Calculated properties

According to HSE06 on r2SCAN+rVV10 geometries, samarium-doped ZrO₂, antipolar orthorhombic phase (Pbca), 18.8% of cation sites doped, 4.69% of oxygen sites vacant as compensation (cell and ions relaxed to zero stress, single Zr₂₆Sm₆O₆₁ SQS cell) (remark: not checked against measurements; the polar phase is strongly distorted; a more distorted form of the stress-free antipolar phase is lower) has an energy relative to the polar Pca21 phase of 4.0 meV per formula unit.
According to r2SCAN-D4//ωB97X-D3(BJ), the gas-phase ion-pair formation e⁻ + YCl2(NEtMe) → YCl2⁻ + NEtMe⁺ (rearranged) + e⁻ (remark: not checked against measurements) has a thermochemical threshold energy at 0 K of 7.78 eV.
At the CCSD(T)//ωB97X-D3(BJ) level, the gas-phase ligand-exchange reaction TaF₅ + SiCl₄ → TaClF₄ + SiCl₃F (remark: not checked against measurements) shows a reaction enthalpy at 298 K of -23.8 kJ/mol.
At the PBE0-D3(BJ)/SMD//B3LYP-D4 level, the aqueous cleavage of the Si-H bond of SiH(SiH3)2-H (a cluster model of silicon) by OH⁻ (2 further explicit waters, etchant at 1 mol/L, an alternative to the lowest path found, associative path) (remark: this method missed its lab check) shows a Gibbs energy barrier at 25 °C (largest rise from the reactants or any minimum reached first) of 61.0 kJ/mol.
At the RPBE//rev-vdW-DF2 level, the elementary step CH₃CH₂CH₂C* + * → CH₂CH₂CH₂C* + H* on Ir(111) shows an activation barrier from the adsorbed reactant of 1.10 eV.
According to r2SCAN+rVV10, a (111) slab in vacuum with 5 cation layers cleaved from bulk cubic ZrO₂ (space group P-43m) (HF coverage of 1 per 45 Å² on each side) (remark: not checked against measurements; the film left that phase as it relaxed, and what it became depends on the search) has an excess stress per face along the cell's 7.22 Å edge (positive if tensile) of 2.49 N/m, an excess stress per face perpendicular to the cell's 7.22 Å edge (positive if tensile) of 2.01 N/m and a magnitude of the shear excess stress per face along the cell's 7.22 Å edge of 0.05 N/m.
At the ωB97M-V/SMD//B3LYP-D4 level, the first transition state in the aqueous cleavage of the Si-N bond of Si(OH)3-NHBH2 (a cluster model of SiBN) by acid hydrolysis with H3O⁺ (3 further explicit waters, etchant at 1 mol/L, associative path; at this point: Si-O forms) shows a Si-N Wiberg bond order (bond to the leaving group) of 0.50, an intrinsic atomic orbital charge on the central Si of 1.93 e, an intrinsic atomic orbital charge on the leaving N of -0.86 e and a Si-O Wiberg bond order (forming bond) of 0.06.
At the RPBE level, ordinary Al–O bond in the vicinity of the interface of amorphous Al₂O₃ on amorphous InGa₃Zn₂O₈ (0.1 Å into the amorphous InGa3Zn2O8 from interface 1, total charge 0, reaction: among the atoms of Al-O + H2, a step that breaks In-O and H-H and forms In-H, Zn-O and O-H) (remark: one path at one site in one model; a more direct path may be much lower; not checked against measurements) shows a forward barrier of 0.96 eV and a reverse barrier of 0.03 eV.
At the DFT (r2SCAN) level, an O atom (bonded to 2 In and 1 Zn; 3.39 Å from the defect) at an O vacancy (charge 0; the missing O was bonded to 1 In and 3 Zn; nearest metals In at 1.4 Å, Zn at 1.7 Å, Zn at 2.1 Å, Zn at 2.4 Å and Ga at 3.7 Å) in InGaZnO₄ quenched into the amorphous state at 270 K ps⁻¹ (remark: not checked against measurements; a learned potential made the glass; with the core hole its sign may differ) shows an initial-state O 1s binding-energy shift (relative to its element's mean in the defect-free film) of 0.04 eV and an initial-state O 1s binding-energy shift (relative to the same atom without the defect) of 0.37 eV.
According to DFT-LDA, Ca-doped zincblende Al₀.₆₇Sc₀.₃₃N (18.8% cation substitution) with charge-compensating vacancies on 6.25% of the N sites (cell and ions relaxed to zero stress, single Al₂₃Sc₁₆Ca₉N₄₅ SQS cell) (remark: not checked against measurements) has a lattice constant a of 4.632 Å.
According to PBEsol ΔSCF on r2SCAN+rVV10 geometries, a C atom (in C6H6N; bonded to H and 2 C, and to 2 W of the surface) of the adsorbed product of the step aniline → NHPh* + H* (aniline dissociates at a bond to H) on uncovered (110) face of tungsten (coverage 0.88 × 10¹⁴ cm⁻²) (remark: its lab check passed, but had no case like this; the product may have lower forms) has a core-level C 1s binding energy (from the Fermi level, calibrated to one measured line) of 284.60 eV.
At the HSE06 ΔSCF on r2SCAN+rVV10 geometries level, a Zn atom (bonded to 2 C, and to N of the surface) of intact adsorbed ZnEt2 on (0001) face of beta-Si₃N₄ bearing 6.0 NH₂ and 6.0 NH species per square nanometre (coverage 0.67 × 10¹⁴ cm⁻²) (remark: its lab check passed, but had no case like this; its calibration, in a metal, may not carry over) shows a core-level Zn 2p3/2 binding energy (from the vacuum level of the adsorbate-free surface, calibrated to one measured line) of 1025.38 eV.
At the RPBE level, rhombohedral LiTaO₃ (#161) (LiNbO₃-type phase, biaxial tension in (10-10), εxx = εyy, σzz = 0, z normal to the plane) (remark: not checked against measurements; in r2SCAN an instability sets in before the peak) shows an ideal biaxial strength (first peak of the true stress) of 7.87 GPa and an engineering biaxial strain at the peak stress of 6 %.
At the DFT (r2SCAN) level, an O atom (bonded to 1 In and 2 Ga; to 2 In and 2 Ga without the defect; 3.77 Å from the defect) at interstitial H (charge +1; as a hydroxyl; nearest metals In at 2.4 Å, In at 2.6 Å, In at 2.7 Å, In at 2.7 Å and Ga at 2.9 Å) in amorphous In-Ga-O with In:Ga = 2:1 (remark: not checked against measurements; a learned potential made the glass; without the cell's charged background, about 0.2 eV higher per unit of positive charge; with the core hole its sign may differ) shows an initial-state O 1s binding-energy shift (relative to its element's mean in the defect-free film) of -0.37 eV and an initial-state O 1s binding-energy shift (relative to the same atom without the defect) of 0.13 eV.
At the r2SCAN+rVV10//rev-vdW-DF2 level, the step MoF₆* + B* → MoF₅* + BF* on Mo(110) with a preadsorbed B coverage of 23.2 nm⁻² (supercell area of 1.12 nm²) (remark: the same calculation in rev-vdW-DF2 missed its lab check on clean surfaces' barriers; a ligand has nearly left the adsorbed molecule; only an estimate, as no saddle converged; the top lies below the separated reactants or products) shows a reverse activation barrier from the separately adsorbed products of 1.96 eV.
At the transition-state theory on rev-vdW-DF2//r2SCAN+rVV10 (no better than guessing on published processes) level, the initial uptake of (cyclopentadienyl)tris(dimethylamido)hafnium after the inhibitor benzaldehyde (100 Pa; a layer with a one-molecule gap in each cell wherever it stays) on clean Ru(0001) vs. amorphous HfO₂ with 6.7 OH/nm² (precursor partial pressure 10 Pa) (remark: this method missed its lab check on sticking probabilities; first steps on ideal surfaces, not a film's selectivity; one patch of a glass that a learned potential made; this approach missed its lab check on selectivity; uptake on Ru(0001) may be too high) shows a log10 of the uptake rate on Ru(0001) over that on HfO2 (150 °C) of -6.3, a log10 of the uptake rate on Ru(0001) over that on HfO2 (250 °C) of -7.2 and a log10 of the uptake rate on Ru(0001) over that on HfO2 (350 °C) of -7.4.
At the r2SCAN+rVV10 level, the ligand transfer F* + Si(CH3)4 → CH3* + SiF(CH3)3, which hands CH3 to a top Hf atom (originally bonded to 5 F and 3 O) on fluorinated m-HfO₂(-111) with 18.3 F/nm² (1.31 nm² supercell) (remark: the starting site has a lower form; the surface is metastable, as it has a lower form) shows a zero-point correction to the adsorption energy before reaction of 0.04 eV.
According to scalar-relativistic r2SCAN, a free pair of neutral lanthanum and lutetium atoms (lowest-energy electronic solution found, classical scattering integral over the repulsive part of the pair potential, energy as ECM) (remark: not checked against measurements) has a momentum-transfer cross section (at 100 eV) of 5.57 Å², a momentum-transfer cross section (at 300 eV) of 3.63 Å², a momentum-transfer cross section (at 1000 eV) of 2.09 Å² and a momentum-transfer cross section (at 3000 eV) of 1.18 Å².
According to DFT (r2SCAN), Ge on Al's site next to a vacancy of O in α-Al2O3 (R-3c) (charge -1) (remark: the vacancy's electrons may be shared out unevenly) has a Bader charge of Al (one atom 2.3 Å from the defect's centre, the lower in value of 2 sorts there) of 1.76 e, a Bader charge of Al (one atom 2.3 Å from the defect's centre, the higher in value of 2 sorts there) of 2.47 e, a Bader charge of O (mean over 2 atoms 2.4 Å from the defect's centre) of -1.62 e, a Bader charge of Al (one atom 2.5 Å from the defect's centre) of 2.35 e, a Bader charge of O (one atom 2.5 Å from the defect's centre) of -1.60 e and a Bader charge of O (one atom 2.6 Å from the defect's centre) of -1.61 e.
At the LAK + Boltzmann transport with a constant mean free path level, YGa6 (P4/nbm) (r2SCAN structure) (remark: the same calculation in r2SCAN missed its lab check; so anisotropic that a polycrystal's value can lie far from the mean) shows an apparent carrier density from the size of the mean Hall coefficient at 295 K of 1.86 ×10²² cm⁻³ and a Hall mobility at 295 K per nm of mean free path of 1.26 cm²/(V s).
At the ωB97M-V/SMD//B3LYP-D4 with no outer waters level, the aqueous conversion of [Cu(H2O)4]⁺ (tetrahedral, singlet) to [Cu(H2O)2]⁺ (linear, singlet) (balanced with H2O(l)) (remark: not checked against measurements) shows a standard Gibbs energy change at 25 °C of -0.9 kJ/mol.
According to scalar-relativistic PBE0, a free pair of neutral nickel and rhodium atoms (b = 0 trajectory on the lowest electronic state found, as a function of relative translational energy) (remark: not checked against measurements) has a distance of closest approach (at 1 eV) of 1.711 Å, a distance of closest approach (at 3 eV) of 1.626 Å, a distance of closest approach (at 10 eV) of 1.467 Å, a distance of closest approach (at 30 eV) of 1.270 Å, a distance of closest approach (at 100 eV) of 1.030 Å and a distance of closest approach (at 300 eV) of 0.812 Å.
According to B2GP-PLYP-D3(BJ)//ωB97X-D3(BJ), the gas-phase dissociative ionization e⁻ + SiF2(NH2)2 → SiF(NH2)2 + F⁺ + 2 e⁻ (remark: not checked against measurements) has a thermochemical threshold energy at 0 K of 24.38 eV.
According to r2SCAN-D4//PBE0-D3(BJ), the gas-phase reaction ZnCl(dmp) → ZnCl + dmp (dmp: 3-dimethylaminopropyl) (remark: not checked against measurements) has a bond dissociation enthalpy at 298 K of 328.9 kJ/mol.